We ran MACE-MPA-0 (machine-learned potential) on RuPtO4 (space group P21/c) (remark: without LO-TO splitting) and found that its highest optical phonon frequency at Γ is 585 cm^-1.